Calculated properties

MgZr$_{3}$Co$_{4}$ in R$\bar{3}$m
functional: r²SCAN
interband ε2 (3 eV): 19
interband ε2 (5 eV): 10

Y$_{2}$H$_{2}$IBr$_{3}$ in P3m1
functional: r2SCAN+rVV10 shifted to the HSE06 gap
onset of direct absorption at 1 per μm: 4.23 eV
calculated onset above band gap: 0.16 eV
onset of direct absorption at 10 per μm: 4.38 eV
direct absorption at 589 nm: 0.00 per μm
efficiency of an ideal solar cell 0.5 μm thick by direct absorption: 0.0 %

Sr2ZnTeO6 in C2/m
functional: r²SCAN
field gradient Vzz (Sr): -2.81 ×10²¹ V/m²
field gradient's asymmetry (Sr): 0.50
quadrupole coupling size (Sr): 20.7 MHz
highest NQR line (Sr): 3.38 MHz
field gradient Vzz (Zn): -0.61 ×10²¹ V/m²
field gradient's asymmetry (Zn): 0.90

Rb$_{3}$Pa$_{2}$O$_{5}$F$_{2}$ in I4/mmm
functional: r²SCAN
states at Fermi level with spin-orbit coupling: 0.84 per eV per atom